First-principles data

compound	space group	system	functional	remark	result
hafnium silicate	I4₁/amd, No. 141	hydrogen interstitial neighboring antisite silicon on the hafnium sublattice, in its lowest form at each charge	hybrid DFT (HSE06)	not checked against measurements	ΔE_form at ε_vol = -1.5% (hydrostatic), q = -1, EF at VBM 190 meV; ΔE_form at ε_vol = +1.5% (hydrostatic), q = -1, EF at VBM -206 meV; strain-induced shift in formation energy under -2% in-plane biaxial strain on (001), q = -1, EF = E_VBM 312 meV; strain-induced shift in formation energy under +2% in-plane biaxial strain on (001), q = -1, EF = E_VBM -506 meV; ΔE_form (-1% strain, uniaxial stress ∥ [100], q = -1, EF at VBM, most stable orientation) 53 meV; ΔE_form (+1% strain, uniaxial stress ∥ [100], q = -1, EF at VBM, most stable orientation) -123 meV
α-alumina	-	yttrium substitutional on aluminum neighboring a carbon substitutional on aluminum, in its lowest form at each charge	hybrid DFT (HSE06)	not checked against measurements	ΔE_form at ε_vol = -1.5% (hydrostatic), q = -1, EF at VBM 368 meV; ΔE_form at ε_vol = +1.5% (hydrostatic), q = -1, EF at VBM -372 meV; strain-induced shift in formation energy under -2% in-plane biaxial strain on (001), q = -1, EF = E_VBM 484 meV; strain-induced shift in formation energy under +2% in-plane biaxial strain on (001), q = -1, EF = E_VBM -780 meV; ΔE_form (-1% strain, uniaxial stress ∥ [100], q = -1, EF at VBM, most stable orientation) 27 meV; ΔE_form (+1% strain, uniaxial stress ∥ [100], q = -1, EF at VBM, most stable orientation) -184 meV
4H-silicon carbide	-	phosphorus substitutional on carbon neighboring a magnesium substitutional on silicon, in its lowest form at each charge	hybrid DFT (HSE06)	the spin is unsure; not checked against measurements	ΔE_form at ε_vol = -1.5% (hydrostatic), q = +1, EF at VBM 374 meV; ΔE_form at ε_vol = +1.5% (hydrostatic), q = +1, EF at VBM -368 meV; strain-induced shift in formation energy under -2% in-plane biaxial strain on (001), q = +1, EF = E_VBM 1129 meV; strain-induced shift in formation energy under +2% in-plane biaxial strain on (001), q = +1, EF = E_VBM -989 meV; ΔE_form (-1% strain, uniaxial stress ∥ [100], q = +1, EF at VBM, most stable orientation) 261 meV; ΔE_form (+1% strain, uniaxial stress ∥ [100], q = +1, EF at VBM, most stable orientation) -190 meV
silicon-I	-	sodium interstitial neighboring gold on a lattice site, in its lowest form at each charge	hybrid DFT (HSE06)	the spin is unsure	ΔE_form at ε_vol = -1.5% (hydrostatic), q = +1, EF at VBM 158 meV; ΔE_form at ε_vol = +1.5% (hydrostatic), q = +1, EF at VBM -154 meV; change in defect formation energy at -2% biaxial strain in the (001) plane, most favorable orientation, charge state +1, Fermi level at the VBM 118 meV; change in defect formation energy at +2% biaxial strain in the (001) plane, most favorable orientation, charge state +1, Fermi level at the VBM -318 meV; ΔE_form (-1% strain, uniaxial stress ∥ [110], q = +1, EF at VBM, most stable orientation) 68 meV; ΔE_form (+1% strain, uniaxial stress ∥ [110], q = +1, EF at VBM, most stable orientation) -106 meV
alpha-quartz silica	-	gallium substitutional on silicon neighboring an aluminum substitutional on silicon, in its lowest form at each charge	hybrid DFT (HSE06)	the supercell may bias an open shell's anisotropy; not checked against measurements	ΔE_form at ε_vol = -1.5% (hydrostatic), q = -1, EF at VBM 58 meV; ΔE_form at ε_vol = +1.5% (hydrostatic), q = -1, EF at VBM -58 meV; strain-induced shift in formation energy under -2% in-plane biaxial strain on (001), q = -1, EF = E_VBM 156 meV; strain-induced shift in formation energy under +2% in-plane biaxial strain on (001), q = -1, EF = E_VBM -178 meV; ΔE_form (-1% strain, uniaxial stress ∥ [100], q = -1, EF at VBM, most stable orientation) 31 meV; ΔE_form (+1% strain, uniaxial stress ∥ [100], q = -1, EF at VBM, most stable orientation) -67 meV
monoclinic hafnium oxide	-	copper interstitial neighboring a barium substitutional on hafnium, in its lowest form at each charge	hybrid DFT (HSE06)	not checked against measurements	ΔE_form at ε_vol = -1.5% (hydrostatic), q = -1, EF at VBM 441 meV; ΔE_form at ε_vol = +1.5% (hydrostatic), q = -1, EF at VBM -466 meV; strain-induced shift in formation energy under +2% in-plane biaxial strain on (001), q = -1, EF = E_VBM -1020 meV; ΔE^f (q = -1, EF = Ev, σ ∥ [100], ε = -1%) 185 meV; ΔE^f (q = -1, EF = Ev, σ ∥ [100], ε = +1%) -196 meV
wurtzite gallium nitride	P6₃mc, No. 186	vacant gallium site neighboring a boron substitutional on gallium, in its lowest form at each charge	hybrid DFT (HSE06)	not checked against measurements	ΔE_form at ε_vol = -1.5% (hydrostatic), q = -2, EF at VBM -184 meV; ΔE_form at ε_vol = +1.5% (hydrostatic), q = -2, EF at VBM 160 meV; strain-induced shift in formation energy under -2% in-plane biaxial strain on (001), q = -2, EF = E_VBM -523 meV; strain-induced shift in formation energy under +2% in-plane biaxial strain on (001), q = -2, EF = E_VBM 43 meV; ΔE_form (-1% strain, uniaxial stress ∥ [100], q = -2, EF at VBM, most stable orientation) -175 meV; ΔE_form (+1% strain, uniaxial stress ∥ [100], q = -2, EF at VBM, most stable orientation) -43 meV
baddeleyite (zirconia)	-	tantalum substitutional on zirconium neighboring a germanium substitutional on zirconium, in its lowest form at each charge	hybrid DFT (HSE06)	not checked against measurements	ΔE_form at ε_vol = -1.5% (hydrostatic), q = +1, EF at VBM -153 meV; ΔE_form at ε_vol = +1.5% (hydrostatic), q = +1, EF at VBM 129 meV; strain-induced shift in formation energy under -2% in-plane biaxial strain on (001), q = +1, EF = E_VBM -710 meV; strain-induced shift in formation energy under +2% in-plane biaxial strain on (001), q = +1, EF = E_VBM 476 meV; ΔE^f (q = +1, EF = Ev, σ ∥ [100], ε = -1%) -94 meV; ΔE^f (q = +1, EF = Ev, σ ∥ [100], ε = +1%) 97 meV